Calculated properties

antipolar o-HfO2 (100) film (Pbca, freestanding, 6 cation layers thick), indexed in a 10.0 × 5.2 × 5.0 Å basis, double-sided H2O adsorption, 2 per side per 26 Å² cell by one-shot HSE06 on r2SCAN+rVV10 orbitals and geometries (remark: not checked against measurements; sensitive to the arrangement of H; the k-mesh can miss a band edge) => ionisation energy (mean of both faces) 8.12 eV, electron affinity (mean of both faces) 1.83 eV, calculated band gap (counting any surface states) 6.29 eV
T-phase (P42/nmc) ZrO2 (001) film with 6 layers of metal ions and vacuum on both sides, indexed in a 3.6 × 3.6 × 5.2 Å basis, double-sided H2O adsorption, 2 per side per 26 Å² cell by one-shot HSE06 on r2SCAN+rVV10 orbitals and geometries (remark: not checked against measurements; the film left that phase as it relaxed, and what it became depends on the search; sensitive to the arrangement of H; the k-mesh can miss a band edge) => ionisation energy (mean of both faces) 7.38 eV, electron affinity (mean of both faces) 1.76 eV, calculated band gap (counting any surface states) 5.62 eV
substrate-free Hf0.5Zr0.5O2 film 8 cation layers thick, cut parallel to the (-101) plane of the monoclinic P21/c crystal, hafnium planes alternating with zirconium planes, each surface carrying 1 NH in place of 1 O per 35 Å² cell by one-shot HSE06 on r2SCAN+rVV10 orbitals and geometries (remark: this method missed its lab check; sensitive to the arrangement of H; the k-mesh can miss a band edge) => ionisation energy (from the bulk band edge, mean of both faces) 7.08 eV